We ran RPBE on Ni<sub>3</sub>SnGe<sub>2</sub> (space group Immm) (slab: large) (remark: −1.00 eV and −1.05 eV on other faces) and found that its DFT (RPBE) adsorption energy for Cl* is -0.55 eV. We ran RPBE on an Ir<sub>28</sub>Zn<sub>28</sub>B(0001) slab (space group P3) (slab: large) and found that its DFT (RPBE) adsorption energy for Cl* is -1.31 eV, its RPBE-calculated adsorption energy E<sub>ads</sub> for OH is -1.40 eV and its E<sub>ads</sub>(Cl) − E<sub>ads</sub>(OH) (RPBE) is 0.09 eV. We ran RPBE on a MnCo<sub>5</sub>Ga<sub>6</sub>(123) slab (space group Immm) and found that its DFT (RPBE) adsorption energy for Cl* is -0.83 eV. We ran RPBE on a MgPt<sub>2</sub>Ga(112) slab (space group I4/mmm) and found that its DFT (RPBE) adsorption energy for Cl* is -0.63 eV. When a Ti<sub>22</sub>N<sub>29</sub>(001) slab (space group C2/m) is calculated with RPBE, the DFT (RPBE) adsorption energy for Cl* is -0.52 eV. We ran RPBE on a Mg<sub>14</sub>InPb(100) slab (space group P4/mmm) and found that its DFT (RPBE) adsorption energy for Cl* is -1.99 eV, its RPBE-calculated adsorption energy E<sub>ads</sub> for OH is -1.56 eV and its E<sub>ads</sub>(Cl) − E<sub>ads</sub>(OH) (RPBE) is -0.43 eV. When a C15 ZrZn<sub>2</sub>(111) slab (space group Fd-3m) is calculated with RPBE, the DFT (RPBE) adsorption energy for Cl* is -1.95 eV, the RPBE-calculated adsorption energy E<sub>ads</sub> for OH is -1.42 eV and the E<sub>ads</sub>(Cl) − E<sub>ads</sub>(OH) (RPBE) is -0.53 eV. When the (111) surface of MgGaAl2 (space group P4/mmm) (slab: large) is calculated with RPBE, the DFT (RPBE) adsorption energy for Cl* is -1.19 eV, the RPBE-calculated adsorption energy E<sub>ads</sub> for OH is -0.99 eV and the E<sub>ads</sub>(Cl) − E<sub>ads</sub>(OH) (RPBE) is -0.20 eV. We ran RPBE on an Y<sub>4</sub>Ga<sub>2</sub>O<sub>9</sub>(11-1) slab (space group P2<sub>1</sub>/c) and found that its DFT (RPBE) adsorption energy for Cl* is -0.69 eV. When a Ti<sub>10</sub>N<sub>13</sub>(001) slab (space group C2/m) (slab: large) is calculated with RPBE, the DFT (RPBE) adsorption energy for Cl* is -0.32 eV. When a MgAlGe(210) slab (space group Pnma) (slab: large) is calculated with RPBE, the DFT (RPBE) adsorption energy for Cl* is -1.38 eV, the RPBE-calculated adsorption energy E<sub>ads</sub> for OH is -1.30 eV and the E<sub>ads</sub>(Cl) − E<sub>ads</sub>(OH) (RPBE) is -0.07 eV. When a Ti<sub>2</sub>TcAl(001) slab (space group Pmma) (slab: large) is calculated with RPBE, the DFT (RPBE) adsorption energy for Cl* is -1.66 eV, the RPBE-calculated adsorption energy E<sub>ads</sub> for OH is -1.38 eV and the E<sub>ads</sub>(Cl) − E<sub>ads</sub>(OH) (RPBE) is -0.28 eV. We ran RPBE on a Rh<sub>2</sub>Te<sub>3</sub>(01-12) slab (space group R-3c) (slab: large) and found that its DFT (RPBE) adsorption energy for Cl* is -0.05 eV, its DFT (RPBE) adsorption energy for F* is 0.64 eV and its ΔE_Cl* − ΔE_F* (RPBE) is -0.69 eV. When a Mg<sub>5</sub>Ag(0001) slab (space group P-6m2) is calculated with RPBE, the DFT (RPBE) adsorption energy for Cl* is -1.56 eV, the RPBE-calculated adsorption energy E<sub>ads</sub> for OH is -1.28 eV and the E<sub>ads</sub>(Cl) − E<sub>ads</sub>(OH) (RPBE) is -0.28 eV. We ran RPBE on a WFeB<sub>2</sub>(102) slab (space group Pmc2<sub>1</sub>) (slab: large) and found that its DFT (RPBE) adsorption energy for Cl* is -1.13 eV, its RPBE-calculated adsorption energy E<sub>ads</sub> for OH is -0.73 eV and its E<sub>ads</sub>(Cl) − E<sub>ads</sub>(OH) (RPBE) is -0.40 eV. We ran RPBE on a GaTi<sub>4</sub>Ge<sub>3</sub>Te<sub>4</sub>(001) slab (space group P-42m) (slab: large) and found that its DFT (RPBE) adsorption energy for Cl* is 0.21 eV.